{"compound": "β-Si3N4(10-10) with 4.5 NH2 and 4.5 NH per nm²", "system": "etch step (*N)3Si(NH2) + HF(g) + H2O(g) → (*N)3SiF + H2O(g) + NH3(g) (HF replacing NH2, with H2O as the proton's relay), 1.32 nm² cell", "method": "HSE06-D3(BJ)//r²SCAN+rVV10 with a CCSD(T) cluster correction", "remark": "not checked against measurements; a proton is already shared or passed in the adsorbed state", "co-adsorption energy of both molecules before reaction (negative if bound) [eV]": -1.52}
{"compound": "polar o-phase (Pca21) ZrO₂ (110) film with 4 layers of metal ions and vacuum on both sides", "system": "uncapped clean surfaces, c-axis polar", "method": "r²SCAN on r²SCAN+rVV10 geometries", "remark": "not checked against measurements; it may have no barrier to the lower form; only metastable", "surface energy (mean of both faces) [J/m²]": 1.58, "energy relative to the bulk monoclinic (P21/c) phase [meV per cation]": 965.8, "magnitude of the difference between its faces' vacuum levels [eV]": 0.00}
{"compound": "interstitial Si near the interface of Si4O5N2 on Si(001)", "system": "1.6 Å into the Si from interface 1, bonded to 5 Si at charge +2, bonded to 4 Si at charge -1", "method": "HSE06", "remark": "one site in one model; the defect moves or rebonds away from this site; its depth differs with its charge", "net spin moment (charge state +2) [μB]": 0.00, "length of the Si atom's shortest bond, to Si (charge state +2) [Å]": 2.380, "intrinsic atomic orbital (IAO) charge of the Si atom (charge state +2) [e]": 0.01}
{"compound": "hydroxylated m-HfO₂(001) slab with 7.6 bridge-bonded OH per nm² of surface", "system": "surface Hf atom (bonded to 6 O, and to F of the adsorbate; 1.2 Å below the adsorbate-free surface's top heavy atom) beside intact adsorbed hexafluoroacetylacetone (enol), adsorbate coverage of 0.95 per nm²", "method": "r²SCAN+rVV10", "remark": "at best metastable, as a reacted form is lower", "shortest bond length Hf-O [Å]": 2.04, "longest bond length Hf-O [Å]": 2.20, "bond length Hf-F (to the adsorbate) [Å]": 2.47}